Simulation summary

With r2SCAN molecular dynamics, we obtain for the recoil ejection of HfCl from the surface of amorphous HfO$_{2}$ with 6.7 OH per nm², then with OH replaced by Cl at 6.7 per nm² (one trajectory at a recoil energy of 15.38 eV, collective outward-normal kick to HfCl including bridging ligands, 3 Hf-O, 3 Hf-Cl and 1 Cl-Hf surface bonds, Hf 3.66 Å below the highest atom, 1.19 nm² cell, 0 K, departing species defined as the kicked atoms and any ligands hanging on them, excluding any that split off) (remark: may be off, as the trajectory didn't conserve energy well; a learned potential made the glass) a F$_{max}$, restoring force on the departing fragment of 7.57 eV/Å and an elevation gain of the outgoing fragment where the pull-back force peaks of 0.81 Å.